Calculated properties

LAK on r²SCAN geometries gives an O atom (bonded to 1 In, 2 Ga and 1 Zn; 2.68 Å from the defect) at an O vacancy holding one H (charge +1; as H on metal; the missing O was bonded to 2 In and 2 Zn; nearest metals Zn at 1.7 Å, Zn at 2.0 Å, In at 2.1 Å, In at 3.0 Å and In at 3.5 Å) in amorphous InGaZnO₄ quenched at 270 K/ps (remark: such values missed their lab check; a learned potential made the glass) a quadrupole coupling C_Q of ¹⁷O of 3.67 MHz.